Simulation summary

[RPBE] Ga2Hf5N3 (gallium hafnium nitride) (R-3m), compare: mixture: V_0 (RPBE) = 15.15 A^3/atom, formation energy computed using the RPBE functional = -1.074 eV/atom